DFT results

Within r²SCAN, a (01-15) slab of Mn<sub>2</sub>Pd<sub>4</sub>InSn (space group R-3m) is found to have a surface energy of 1.3 J/m2.
Li<sub>2</sub>MgCdP<sub>2</sub> (space group P-4m2) was studied in r2SCAN+rVV10, where its shear modulus equals 43 GPa and its Young's modulus equals 105 GPa.
Within r²SCAN, a (111) slab of Ta<sub>2</sub>WOs (space group Fm-3m) is found to have a surface energy of 3.7 J/m2.
Within r²SCAN, La<sub>2</sub>HfSe<sub>5</sub> (space group Pnma) is found to have an electronic permittivity by r2SCAN of 9.29.
Within r²SCAN, Nb<sub>4</sub>CoGe (space group P4/mcc) is found to have a volume of 16 Å³/atom.
Ga<sub>3</sub>AlN<sub>4</sub> (space group Pmn2<sub>1</sub>) was studied in HSE, where its volume equals 11 Å³/atom.
Within r2SCAN+rVV10, BaAgTeF (space group P4/nmm) is found to have a net moment of 0.0 μB/atom.
GaAlO<sub>2</sub> (space group Ima2) was studied in r²SCAN, where its density equals 4.21 g/cm³, its energy above competing phases equals 298 meV/atom and its cohesive energy equals 5.24 eV/atom.
Er<sub>4</sub>CuS<sub>3</sub> (space group Cmmm) was studied in r²SCAN (remark: 4f moments left out), where its net moment equals 0.0 μB/atom.
Within r²SCAN, NdMgHg (space group P-62m) is found to have an energy of formation of -0.5 eV/atom.
Within r2SCAN+rVV10, Ag<sub>2</sub>BeGeS<sub>4</sub> (space group I-4) is found to have an energy of formation of -0.5 eV/atom.
Within r²SCAN, Y<sub>2</sub>NiGa (space group P2<sub>1</sub>/m) is found to have a mean surface energy of the equilibrium shape of 1.13 J/m², a share of the equilibrium shape on its main form of face of 30 %, a flatness of the equilibrium shape of 1.245, an elongation of the equilibrium shape of 1.01, a sphericity of the equilibrium shape of 0.91 and a formation energy of a 5 nm particle of -0.334 eV per atom.